{"formula": "largely disordered Cd₃Mo electrode on hafnium oxide, with 4.5 interfacial O atoms per nm²", "xc": "r2SCAN meta-GGA", "remark": "a learned potential made the glass; this method failed its lab check", "WF_eff [eV]": 4.833}
{"formula": "In0.875Al0.125As0.125Sb0.875/InSb0.9375As0.0625 heterostructure, strained to InSb0.9375As0.0625 (110)", "xc": "HSE06 + spin-orbit coupling", "remark": "a layer has next to no gap", "CBO (InSb0.9375As0.0625 − In0.875Al0.125As0.125Sb0.875) [eV]": -0.014, "VBO (In0.875Al0.125As0.125Sb0.875 − InSb0.9375As0.0625) [eV]": -0.033, "calculated bandgap of In₀.₈₇₅Al₀.₁₂₅As₀.₁₂₅Sb₀.₈₇₅ [eV]": 0.051, "calculated bandgap of InSb0.9375As0.0625 [eV]": 0.004}
{"formula": "YCu₅(0001) on top of GST124(0001)", "xc": "r²SCAN+rVV10", "remark": "this method failed a lab check: work of separation", "work of separation W_sep [J m-2]": 1.50}
{"formula": "Ag impurity in Cu", "xc": "r2SCAN meta-GGA", "change in stacking fault energy per unit solute concentration [mJ/m² per at.%]": -1.001, "γ_SFE (pure host metal) [mJ/m²]": 51.074, "excess volume per solute atom [Å3]": 6.206}
{"formula": "3C-SiC(001)/trinickel boride interface", "xc": "r2SCAN meta-GGA", "specific interface energy γ_i [J m-2]": 1.56}
{"formula": "S replacing Ge or Si at the interface between Ge and the Si(110) substrate", "case": "1.59×10¹⁴ cm⁻²", "xc": "HSE06 hybrid DFT", "segregation energy from bulk Si [eV]": -0.39, "segregation energy from bulk Ge [eV]": 0.01, "partitioning energy (bulk Ge minus bulk Si) [eV]": -0.39}
{"formula": "I-42d CuAlSe2(101) on R-3m YOF(0001)", "xc": "r²SCAN+rVV10", "work of separation W_sep [J m-2]": 0.51, "minimum interfacial distance [Å]": 1.73, "interface dipole [eV]": 1.61}
{"formula": "I41/amd GdVO4(100) on Fdd2 Ba3P4(010)", "xc": "r²SCAN+rVV10 with HSE06 band edges", "remark": "4f levels left out", "VBO (GdVO₄ − Ba₃P₄) [eV]": -3.94, "CBO (GdVO₄ − Ba₃P₄) [eV]": -0.55}
{"formula": "germanium(111)/ScNiSi interface", "xc": "r2SCAN meta-GGA", "specific interface energy γ_i [J m-2]": 0.04}
{"formula": "crystalline titanium carbide electrode on hafnium silicate, with 7 interfacial O atoms per nm²", "xc": "r2SCAN meta-GGA", "remark": "a learned potential made the glass; this method failed its lab check", "WF_eff [eV]": 4.265}
{"formula": "zinc metagermanate (0001) on top of selenium dioxide (100)", "xc": "r²SCAN+rVV10", "work of separation W_sep [J m-2]": 0.34, "minimum interfacial distance [Å]": 2.06, "interface dipole [eV]": 0.87}
{"formula": "R-3m Bi2Se3(0001) on Pm-3m BaSnO3(100)", "xc": "r²SCAN+rVV10 with HSE06 band edges", "VBO (Bi₂Se₃ − BaSnO₃) [eV]": 0.78}